Calculated properties

HSE06 on r2SCAN geometries run on amorphous InGaZnO4 (cooled at 3 K/ps), In atom (bonded to 5 O; to 6 O without the defect; 3.10 Å from the defect) at interstitial H (charge +1; as a hydroxyl; nearest metals Ga at 2.3 Å, Ga at 2.6 Å, In at 2.8 Å, In at 3.1 Å and In at 3.1 Å) (remark: such values missed their lab check, which had only other elements; a learned potential made the glass) finished: ¹¹⁵In quadrupolar coupling constant C_Q = -229 MHz
RPBE + defect scattering theory run on rhodium aluminide (RhAl) (Pm-3m, cubic), Rh antisite on the Al site (RhAl) (remark: not checked against measurements; may not be converged with the cell's size) finished: residual resistivity increase per at.% of defects, dilute limit = 19.0 μΩ cm per at.%
HSE06 (partly with r2SCAN force constants) + T-matrix and Boltzmann transport run on alpha-alumina (R-3c, rhombohedral), Co-for-Al substitution (CoAl), charge state -1, 3 unpaired electrons, free-carrier scattering neglected, defect concentration 1 × 10²⁰ cm⁻³ (remark: the same calculation in r2SCAN missed its lab check on dopants that give free carriers; the defect's scattering is probably a little low; leaves out scattering by the defect's spin or reorientation) finished: lattice thermal conductivity perpendicular to the c axis at 300 K = 31.2 W m-1 K-1, lattice contribution to the thermal conductivity in the c direction at 300 K = 32.0 W m-1 K-1
HSE06 on r2SCAN+rVV10 geometries run on monolayer GeS in the SnS structure, zigzag lattice constant changed by -2%, armchair unchanged, internal coordinates relaxed from a polar input structure (remark: not checked against measurements) finished: valence band edge E_v at the zone centre relative to the vacuum above the top surface = -5.546 eV, conduction-band minimum (CBM) located 0.78 of the way from Γ to Y, measured from the upper-surface vacuum level = -3.219 eV